Computed values

a-HfO2 with OH coverage of 6.7 nm⁻², surface Hf atom (bonded to 6 O, and to F of the adsorbate; 3.1 Å below the adsorbate-free surface's top heavy atom) beside intact adsorbed CF2, coverage 0.84 per nm² by r2SCAN ΔSCF on r2SCAN+rVV10 geometries (remark: its lab check passed, but had no case like this; one small patch, and a learned potential made the glass; partly dissociated, with a bond stretched by over 18%; its calibration, in a metal, may not carry over; at best metastable, as a reacted form is lower; a bond of the surface opens; less sure for a transition metal in a compound) -> E_B(Hf 4f7/2) (adsorbate-free surface E_vac = 0, calibrated to one experimental line) 20.96 eV
cubic Y2O3 in Ia-3, defect pair of a Ge-for-Y substitution and a N-for-O substitution (Ge_{Y}–N_{O}), charge +3, spin 1/2, on the Y site with 6 O at a mean 2.28 Å, about C1 symmetry, nucleus: O with 1 N at 1.35 Å and 3 Y at 2.42 to 2.69 Å, 1.35 Å from the atom with the most spin by DD-PBE0 on HSE06 geometries -> Fermi contact hyperfine coupling a_iso of ¹⁷O -24.2 MHz, ¹⁷O anisotropic HFCC A_aniso (A∥ = A_iso + 2A_aniso) -41.7 MHz, ¹⁷O quadrupolar coupling constant C_Q -11.8 MHz, Voronoi spin population of the atom 0.228 electrons
silicon-rich amorphous SiN:H containing 13 at.% hydrogen (modeled as Si52N56H16), reaction Si-H + HCl → Si-Cl + H2 of one molecule with one Si-H bond, at one 1.48 Å bond picked as typical, with the attacked Si bonded to 1 H, 2 N and 1 Si, and the leaving H to 1 Si, with the molecule beside it, before it reacts by r2SCAN+rVV10 (remark: the glass is a bond-switching model) -> Bader charge on the attacked Si atom 2.06 e, AIM charge on the departing hydrogen atom -0.65 e, Bader charge of the chlorine from the molecule -0.39 e, q_Bader(transferred H) 0.33 e
wurtzite GaN in P63mc, interstitial Rh, charge +1, spin 1, about C3v symmetry, nucleus: Ga with 4 N at 1.94 to 1.96 Å, 3.95 Å from the atom with the most spin, mean of 3 alike by PBEsol on HSE06 geometries -> ⁶⁹Ga quadrupolar coupling constant C_Q 7.08 MHz, Voronoi spin population of the atom 0.013 electrons
the reaction Zr(CH3O)(MeCp)2(CH3)* → Zr(CH3O)(MeCp)2* + CH3* on Si-terminated ZrSi2(021) (axes c < a < b) by rev-vdW-DF2 (remark: this method puts whole depositions too far uphill) -> ΔE_r (each adsorbed species calculated separately) -1.16 eV
wurtzite MgO with 2 Zn on Mg sites in a 16-formula-unit supercell, one quasi-random cell, stress-free by LDA (remark: not checked against measurements; the wurtzite cell's phonons weren't tested) -> energy above the rock-salt phase 134.6 meV per formula unit
initially bare cubic TaN(100) with 5.2 N per nm² removed and 2 O put in place of each, removal of one surface atom as Ta(g), 0.77 nm² cell by r2SCAN+rVV10 (remark: not checked against measurements; a rebuilt layer, which a real surface needn't reach; an upper bound; r2SCAN+rVV10's magnetism here may be an artefact; the slab may be too thin; the starting surface has a lower form) -> minimum removal energy over the sites sampled, any ligands coming from the surface 12.20 eV
α-cristobalite SiO2(101) with 4.9 single silanols per nm², Si atom (in C6H18Cl2GeSbSi2; bonded to 3 C and Sb; one of 2 alike) of the adsorbed product of the step O-GeCl3* + Sb(SiMe3)3 → O-GeCl2(Sb(SiMe3)2)* + SiMe3Cl (earlier: GeCl4 binds at O-H and loses Cl as HCl), coverage 0.61 per nm² by r2SCAN on r2SCAN+rVV10 geometries (remark: the product may have lower forms; less sure, as electrons probably drifted into a level that the hole pulls down) -> Bader charge on Si in the core-hole state, including the charge of the hole 1.22 e, Bader electrons gained by the adsorbate upon core-hole creation (overestimates the charge transfer) 0.09
amorphous multicomponent oxide with In, Ga and Zn cations in a mole ratio of 2:1:2, O atom (bonded to 3 In and 1 Ga at 1.91 to 2.21 Å), defect-free, quenched sample 7 by r2SCAN (remark: such values missed their lab check; a learned potential made the glass) -> ¹⁷O QCC (C_Q) 1.03 MHz, asymmetry parameter of the nuclear quadrupole interaction 0.72
amorphous In-Ga-Zn oxide (In:Ga:Zn = 3:1:1), Zn atom (bonded to 6 O; 3.56 Å from the defect) at an O vacancy (charge +2; the missing O was bonded to 2 In and 2 Zn; nearest metals Zn at 2.2 Å, In at 2.5 Å, Zn at 2.6 Å, In at 2.7 Å and Zn at 3.6 Å) by r2SCAN (remark: such values missed their lab check; a learned potential made the glass) -> C_Q(⁶⁷Zn) 14.9 MHz, asymmetry parameter of the nuclear quadrupole interaction 0.80
IrSi in Pnma, Al migration by the interstitial mechanism, axes b < a < c by optB86b-vdW on r2SCAN geometries (remark: not checked against measurements) -> E_m along [010] 0.54 eV, barrier to migration parallel to the (100) plane 0.79 eV, activation energy for migration in three dimensions 1.45 eV, transition-state solution energy of Al, highest saddle, vs. elemental bulk Al 1.70 eV
4H-SiC in P63mc, defect pair of an Al-for-Si substitution and a Be-for-Si substitution (Al_{Si}–Be_{Si}), 4H polytype, charge -1, spin 1, on the hexagonal site of Si and the hexagonal site of Si, about C1 symmetry, nucleus: Al with 4 C at 1.96 to 2.01 Å, part of the defect, 3.63 Å from the atom with the most spin by DD-PBE0 on HSE06 geometries (remark: the ground state is unsure) -> ²⁷Al quadrupolar coupling constant 6.35 MHz, Voronoi spin population of the atom 0.032 electrons